Li2CaZrF8 (space group I-4) by r²SCAN -> electron DOS effective mass 32 m₀, effective conduction band density of states (300 K) 4.5e+21 cm^-3, energy of the next conduction band above the lowest one 0.98 eV, hole eff. mass 10 m₀, hole DOS effective mass 21 m₀, hole effective density of states (Nv) at room temperature 2.4e+21 cm^-3
LaCmO2Br2 (space group P4mm) by r2SCAN+rVV10 -> electron DOS effective mass 1.1 m₀, effective conduction band density of states (300 K) 2.9e+19 cm^-3, energy of the next same-spin conduction band above the lowest conduction band 0.06 eV, hole eff. mass 8.0 m₀, hole DOS effective mass 18 m₀, hole effective density of states (Nv) at room temperature 1.9e+21 cm^-3